Simulation summary

## ZnHf<sub>2</sub>C, (10-10) thin film, about 8 Å thick (on the ordered crystal's own axes), with Sn for the outermost Zn
DFT-r2SCAN results
WF: 4.02 eV